At the MACE-MPA-0 (machine-learned potential) level, tetragonal Ca2ZnCdO4 in P-42m, tetragonal (remark: doubtful: the cell and its end members may not have kept one structure) shows an energy of mixing from ZnCd3O4 and Ca3ZnO4 in the P-43m structure of -16.64 meV/atom.